First-principles data

Calculations on Cd₃SeTe₂ in Cm (Cm ordering, 44% unlike pairs) with PBE+D3 yield an energy relative to the Cm order with 39% unlike pairs of 3.559 meV/atom.

With MACE-MPA-0 (machine-learned potential), we obtain for CdHgTe₂ in Cm (Cm ordering, 56% unlike pairs) an energy relative to the Cm order with 39% unlike pairs of -0.316 meV/atom.